formula; space group; case; functional; average volume per atom [Å³ per atom]
Lu2TeS; P6_3/mmc; -; DFT (r2SCAN); 23
AlGaPbBr6; R3; +1% uniaxial strain along [11-20]; SevenNet-0+D3(BJ) (machine-learned potential); 33